Computed values

Mg15CdTe32 (R-3, rhombohedral) by HSEsol -> magnetization M 0.00 μB/atom
titanite (calcium titanium silicate) (C2/c, monoclinic) by HSE06+D3 -> magnetization M 0.00 μB/atom
AgNbN2 (R-3m) by r2SCAN+rVV10 -> magnetization M 0.00 μB/atom
Ta4Ru2C (Fd-3m, cubic) by r²SCAN -> magnetization M 0.00 μB/atom
half-Heusler HfIrBi by r2SCAN+rVV10 -> magnetization M 0.00 μB/atom
CuBe2GaS4 (I-4, tetragonal) by HSE -> magnetization M 0.00 μB/atom
TiFe8Ru2Si9 (R-3m, rhombohedral) by GGA-PBEsol -> magnetization M 0.00 μB/atom
Sr2Zr7O16 (P-1, triclinic) by r²SCAN -> magnetization M 0.00 μB/atom
Pr23Os7Tl4 (P63mc) by r²SCAN (remark: 4f moments left out) -> magnetization M 0.00 μB/atom
YSc2Al9 (P-3m1, trigonal) by r²SCAN -> magnetization M 0.00 μB/atom
NdRhSe (P63/mmc) by r²SCAN (remark: 4f moments left out) -> magnetization M 0.00 μB/atom
Sc3C4 (P4/mmm, tetragonal) by r²SCAN -> magnetization M 0.00 μB/atom
Y5Ge3 (P6_3/mcm, hexagonal) by r²SCAN -> magnetization M 0.00 μB/atom
layered perovskite distrontium ruthenate (I4/mmm, tetragonal) by r²SCAN (remark: the magnetic order is undecided) -> magnetization M 0.29 μB/atom
Li2YAg2Te4 (P-3m1, trigonal) by r2SCAN+D4 -> magnetization M 0.00 μB/atom
Ir6Bi5S2 (R-3m, rhombohedral) by r²SCAN -> magnetization M 0.00 μB/atom
Re2Os (P6_3/mmc, hexagonal) by optB86b-vdW -> magnetization M 0.00 μB/atom
CaMnF4 (I4_1/a, tetragonal) by r²SCAN -> magnetization M 0.00 μB/atom
Be2Ga2SnO7 (Cmc2_1, orthorhombic) by HSE -> magnetization M 0.00 μB/atom
Na4Zn2SnGeS8 (P1, triclinic) by r2SCAN+rVV10 -> magnetization M 0.00 μB/atom
CuBe4O4F (R-3m, rhombohedral) by r2SCAN+U -> magnetization M 0.00 μB/atom
CuSi2BP4 (I-42m, tetragonal) by HSE06+D3 -> magnetization M 0.00 μB/atom
ZnZr2WO8 (P-1, triclinic) by r²SCAN -> magnetization M 0.00 μB/atom
La4O4Se3 (Amm2, orthorhombic) by r2SCAN+rVV10 -> magnetization M 0.00 μB/atom